| crystal | case | method | remark | result |
|---|---|---|---|---|
| pristine W(110) | reaction [C4H12NSi]* + Ta(NMe2)5 → NMe2* + [C4H12NSi]Ta(NMe2)4* (Ta(NMe2)5 = pentakis(dimethylamido)tantalum) at a full inhibitor layer of bis(dimethylamino)dimethylsilane (bound by SiMe2(NMe2)2 → SiC4H12N* + C2H6N*; 1.3 per nm²), 1.48 nm² cell, gas at 10 Pa | transition-state theory on rev-vdW-DF2//r2SCAN+rVV10 | not checked against measurements; from a constrained structure, not a true saddle; the final products' energy is unknown; with estimated vibrations | log10 of the site-normalized net reaction rate in s⁻¹ at 150 °C, with competing channels neglected -52.3; log10 of the site-normalized net reaction rate in s⁻¹ at 250 °C, with competing channels neglected -43.5; log10 of the site-normalized net reaction rate in s⁻¹ at 350 °C, with competing channels neglected -37.5 |
| surface decomposition of CH3OH* to CH2OH* + H* on the Si termination of CoSi2(111) | - | r2SCAN+rVV10//rev-vdW-DF2 | not checked against measurements | surface reaction energy ΔE, each adsorbate in its own cell 0.08 eV |
| free pair of neutral nickel atoms | lowest electronic state found, head-on collision, by centre-of-mass energy | scalar-relativistic LDA | not checked against measurements | minimum approach distance at an energy of 1 eV 1.513 Å; minimum approach distance at an energy of 3 eV 1.454 Å; minimum approach distance at an energy of 10 eV 1.327 Å; minimum approach distance at an energy of 30 eV 1.156 Å; minimum approach distance at an energy of 100 eV 0.940 Å; minimum approach distance at an energy of 300 eV 0.730 Å |
| the reaction CH3CH(CH3)CH(CH3)CH3* → CH3CH(CH3)C(CH3)CH3* + H* on Ru/Si-terminated CsCl-type RuSi(110) | - | rev-vdW-DF2 | the barrier may be too low, as DFT didn't follow the whole path | C–H distance in the transition state, breaking bond 1.91 Å; magnitude of the TS imaginary frequency with the slab atoms held fixed 291 1/cm; Bader charge on the adsorbate in the transition state (net) -0.20 e; ΔZPE‡ (forward) -0.14 eV |
| a-SiO2 (4.1 OH/nm²) | reaction O-[C3H9Si]* + MoCp2H2 → O-MoH(C5H5)2* + [C3H9Si]H (MoCp2H2 = bis(cyclopentadienyl)dihydridomolybdenum) at a full inhibitor layer of (dimethylamino)trimethylsilane (bound by SiMe3(NMe2) + H* → SiC3H9* + C2H7N; 2.8 per nm²), less one molecule per cell,, 1.45 nm² cell | rev-vdW-DF2//r2SCAN+rVV10 | not checked against measurements; one patch of a glass that a learned potential made; the slab has a lower form | reaction energy before product desorption, relative to the separated reactants 0.86 eV; reaction energy between isolated reactants and isolated products 1.47 eV |
| Hf0.5Zr0.5O2 (polar orthorhombic Pca2₁) doped with Ca on 3.12% of the cation sublattice and charge-balanced by vacancies on 1.56% of O sites | (111) film at +1% biaxial strain, one quasi-random Zr16Hf15CaO63 cell, single domain, axis 1 the long one and 3 along the polarization as counted from fluorite | r2SCAN+rVV10 | not checked against measurements | stiffness tensor element c44 84 GPa; stiffness tensor element c55 78 GPa; stiffness tensor element c66 113 GPa |
| gas-phase proton-transfer reaction WF6 + HCl → WClF5 + HF | - | r2SCAN-D4//ωB97X-D3(BJ) | the same calculation in ωB97M-V missed its lab check on activation energies; part of the path wasn't followed, so the barrier may be higher | enthalpy barrier at 298 K with respect to the free reactants on the singlet potential energy surface 88.9 kJ/mol |
| Si vacancy with added H near the interface of SiO2 on Si(001) (model 3) | 3.4 Å into the Si from interface 1 | r2SCAN | one site in one model; includes a wider rearrangement of the stack; not checked against measurements | hydrogen binding energy relative to its interstitial position 8.3 Å into the silicon (Fermi energy at the conduction-band minimum of Si, positive if favourable) 2.19 eV |